Simulation summary

Compound & Space group & Theory & Result & lab value \\
\hline
tetragonal TaTi3 & I4/mmm & hybrid DFT (HSE06) & calculated E_g 0.00 eV & TaTi3 (phase not stated): band gap = 0 eV (a metal, no gap) \\
trigonal Be8Se7O & P3m1 & DFT-PBEsol & bulk modulus 87 GPa & - \\